Calculated properties

the aqueous cleavage of the Si-Si bond of SiH3-SiH3 (a cluster model of silicon) by HF2⁻ (4 further explicit waters, etchant at 1 mol/L, associative path) was studied in ωB97M-V/SMD//B3LYP-D4 (remark: this method missed its lab check; no saddle was found, so a constrained structure stands in for it), where its ΔE‡_elec (separated reactants → TS2, Si–Si bond rupture) equals 51.6 kJ/mol. Within ωB97M-V/SMD//B3LYP-D4, aqueous-phase Si–Cl bond breaking induced by the HF2⁻ ion in SiH(SiH3)2–Cl (model cluster for halogen-etched silicon) (3 extra explicit H2O, [etchant] = 1 M, associative pathway) (remark: this method missed its lab check; no saddle was found, so a constrained structure stands in for it) is found to have an electronic energy of the second saddle point (Si-Cl breaking) relative to the separated-reactant asymptote of -70.5 kJ/mol. Within ωB97M-V/SMD//B3LYP-D4, the aqueous oxidation of the Si-C bond of Si(OH)2F-CH3 (a cluster model of a low-k organosilicate) by H2O2 (3 further explicit waters, etchant at 1 mol/L, multistep oxidation) (remark: this method missed its lab check; probably too high, as this functional overestimates saddles with a long O-O bond) is found to have a SCF energy of TS2 relative to the separated reactants, C-O bond making with Si-C and O-O bond rupture of 101.7 kJ/mol.